Compound	System	Method	Remark	Result
Ir_3 on clean NiAl(110)	lowest-energy structure found, unreacted with the surface	r2SCAN+rVV10	this method missed its lab check	binding energy per atom against isolated adatoms (positive if bound) 0.46 eV; energy to detach one atom as an isolated adatom 0.95 eV; energy per atom relative to the bulk metal 1.42 eV; binding energy per atom against free atoms (positive if bound) 6.16 eV
WBr adsorbate on the silicon-terminated (112) face of tetragonal-phase WSi2	-	rev-vdW-DF2	-	shortest bond from adsorbate W to surface Si 2.49 Å; shortest bond from adsorbate W to surface W 3.23 Å; W-Br bond length within the adsorbate 2.42 Å
Ni(CH2CHCH2)2* + O* → Ni(CH2CHCH2)(CH2CHCH)* + OH* on Ni(111)	-	harmonic transition-state theory on rev-vdW-DF2	this method missed its lab check on barriers	log10 of the forward rate constant in s⁻¹ (200 °C, per site at unit coverages) 3.3; log10 of the forward rate constant in s⁻¹ (300 °C, per site at unit coverages) 5.0; log10 of the forward rate constant in s⁻¹ (400 °C, per site at unit coverages) 6.3; log10 of the backward rate constant in s⁻¹ (300 °C, per site at unit coverages) 2.1
reaction Ru(acac)3* + H* → Ru(acac)2* + Hacac* on Al-terminated RuAl(100)	Hacac: acetylacetone (enol), acac: acetylacetonate	optB88-vdW//rev-vdW-DF2	the same calculation in rev-vdW-DF2 missed its lab check; the path may rise further; only an estimate, as no saddle converged	activation barrier from the separately adsorbed reactants 0.27 eV